Q: What does r2SCAN+rVV10 give for Ac₂GeTe (R-3m)?
A: The absorption cross section per unit volume of a small sphere in water from 400 to 700 nm is 10 μm²/μm³ and the absorption cross section per unit volume of a small sphere in water from 700 to 1350 nm is 5.6 μm²/μm³.

Q: What does DFT-r2SCAN give for Y₂Pd₂Cu₁₅ (R-3m)?
A: The width of the photon-energy range with hyperbolic dispersion is 0.00 eV and the mean imaginary dielectric constant ε₂ due to interband transitions at wavelengths of 800 to 2500 nm is 46.